Computed values

Within DFT-r2SCAN, Ta₃W₂N₅ [Amm2, no. 38] is found to have a density of states within about 0.4 eV of the Fermi level of 0.341 states/eV per atom.

Within DFT-r2SCAN, Rb3ClBr2 [P-3m1] is found to have a volume of 40 Å³ per atom.

Within DFT-r2SCAN, a (010)-oriented surface of TiRu₆Si₅ [Cmmm, no. 65] (12.4 Å film) is found to have a surface energy of 1.7 J/m².

Within DFT-r2SCAN, a 2D form of chromium selenide bromide (CrSeBr) is found to have an ionization potential of 6.4 eV.

Within rSCAN, a (101)-oriented surface of BaPbCl₄ [P4/mmm, no. 123] (16.3 Å film) is found to have an ionization potential of 7.3 eV.

Within DFT-r2SCAN, K₂LaRuO₆ [Fm3̄m, no. 225] is found to have a lattice constant a of 8.489 Å.

A (010)-oriented surface of FeBi₂SnO₆ [P2₁/c, no. 14] (9.0 Å film) was studied in DFT-PBEsol, where its net moment equals 0.4 μB per atom.

A 2D form of WMoSSe₃ [P2₁/m, no. 11] (1 layer) was studied in r2SCAN+D3(BJ), where its cleavage energy equals 0.5 J/m².

A (101)-oriented surface of NbV₄Mn₅ [P4/mmm, no. 123] (11.3 Å film) was studied in DFT-HSE06, where its density of states within about 0.2 eV of the Fermi level equals 0.318 states/eV per atom.

A (100)-oriented surface of Be₂SnGeP₄ [I4̄, no. 82] (5.3 Å film) was studied in vdW-DF2 (remark: doubtful: it includes the strain energy of another functional's geometry), where its surface energy equals 1.0 J/m².

A neutral carbon vacancy in La₃TlC [Pm3̄m, no. 221] (35-atom cell) was studied in DFT-HSE06, where its density of states within about 0.4 eV of the Fermi level equals 0.488 states/eV per atom.

Cd₃PtAu₂ [P4/mmm, no. 123] was studied in DFT-r2SCAN, where its volume equals 18 Å³ per atom.